DFT results

Within r2SCAN meta-GGA, Li₂ZnSiS₄ in Pmn2₁, no. 31 is found to have a calculated band gap of 3.41 eV. Experiment gives Li2ZnSiS4 (orthorhombic) a band gap of 3.9 eV.

Within evGW0, Ba₂Y₂O₅ in C2/m, no. 12 is found to have a calculated band gap of 5.05 eV.